DFT results

## gas-phase reaction e + MoCl₄(NH₂) → NH₂⁺ + MoCl₄ + 2e
CCSD(T)//ωB97X-D3(BJ) results
remark: not checked against measurements; some of this molecule's thresholds have a large triples correction
reaction threshold energy from thermochemistry at 0 K: 13.37 eV

## the gas-phase dissociative ionization e⁻ + IrO2(OH) → IrO2 + OH⁺ + 2 e⁻
B2GP-PLYP-D3(BJ)//ωB97X-D3(BJ) results
remark: not checked against measurements
reaction threshold energy from thermochemistry at 0 K: 16.57 eV

## the gas-phase dissociative ionization e⁻ + Sn(OH)(acac) → Sn(OH) + acac⁺ (rearranged) + 2 e⁻, acac: acetylacetonato
PBE0-D3(BJ)//ωB97X-D3(BJ) results
remark: not checked against measurements
reaction threshold energy from thermochemistry at 0 K: 12.21 eV

## gas-phase dissociative electron attachment e⁻ + GeMe3(dmae) → GeMe2(dmae)⁻ + CH3, dmae: 2-dimethylaminoethoxo
r²SCAN-D4//ωB97X-D3(BJ) results
remark: not checked against measurements
reaction threshold energy from thermochemistry at 0 K: 1.59 eV

## gas-phase dissociative electron attachment e⁻ + SiCl3(OSiMe3) → SiCl3 + OSiMe3⁻
PBE0-D3(BJ)//ωB97X-D3(BJ) results
remark: not checked against measurements
reaction threshold energy from thermochemistry at 0 K: 2.88 eV

## gas-phase dissociative ionization e⁻ + SiMe4 → SiMe3 + CH3⁺ + 2 e⁻
PBE0-D3(BJ)//ωB97X-D3(BJ) results
remark: not checked against measurements
reaction threshold energy from thermochemistry at 0 K: 13.78 eV

## the gas-phase dissociative electron attachment e⁻ + PtCl2(CO)2 → PtCl2(CO)⁻ + CO
r²SCAN-D4//ωB97X-D3(BJ) results
remark: not checked against measurements
reaction threshold energy from thermochemistry at 0 K: -1.19 eV

## gas-phase dissociative ionization e⁻ + Ti(NMe2)(OH)2 → Ti(NMe2)(OH)⁺ + OH + 2 e⁻
ωB97M-V//ωB97X-D3(BJ) results
remark: not checked against measurements
reaction threshold energy from thermochemistry at 0 K: 11.39 eV

## ionizing electron–molecule collision e + B(SiH₃) → SiH₃ + B⁺ + 2e in the gas phase
CCSD(T)//ωB97X-D3(BJ) results
remark: not checked against measurements; a structure keeps a stray imaginary mode
reaction threshold energy from thermochemistry at 0 K: 10.76 eV

## gas-phase dissociative ionization e⁻ + FeCpH(CO)2 → FeCp(CO)2 + H⁺ + 2 e⁻
r²SCAN-D4//ωB97X-D3(BJ) results
remark: not checked against measurements
reaction threshold energy from thermochemistry at 0 K: 16.30 eV

## F⁻ + CF₃CFCF₂CF₂CF₃⁺ (rearranged) ion-pair channel of gas-phase C₅F₁₂ under electron impact, parent molecule: perfluoropentane
r²SCAN-D4//ωB97X-D3(BJ) results
remark: not checked against measurements
reaction threshold energy from thermochemistry at 0 K: 10.71 eV

## gas-phase ion-pair formation e⁻ + RhCp(NH3) → RhCp⁻ + NH3⁺ + e⁻
ωB97M-V//ωB97X-D3(BJ) results
remark: not checked against measurements
reaction threshold energy from thermochemistry at 0 K: 10.60 eV

## the gas-phase dissociative electron attachment e⁻ + CoO → Co⁻ + O
r²SCAN-D4//ωB97X-D3(BJ) results
remark: not checked against measurements
reaction threshold energy from thermochemistry at 0 K: 3.59 eV

## gas-phase electron-impact dissociative ionization e + ReOF → ReF⁺ + O + 2e
r²SCAN-D4//ωB97X-D3(BJ) results
remark: not checked against measurements
reaction threshold energy from thermochemistry at 0 K: 15.12 eV

## the gas-phase ion-pair formation e⁻ + Si(iBu)F2 → Si(iBu)F⁺ + F⁻ + e⁻
PBE0-D3(BJ)//ωB97X-D3(BJ) results
remark: not checked against measurements
reaction threshold energy from thermochemistry at 0 K: 9.94 eV

## gas-phase dissociative ionization e⁻ + Ru(PhEt)(chd) → Ru(chd) + PhEt⁺ + 2 e⁻, PhEt: ethylbenzene, chd: 1,3-cyclohexadiene
ωB97M-V//ωB97X-D3(BJ) results
remark: not checked against measurements
reaction threshold energy from thermochemistry at 0 K: 11.73 eV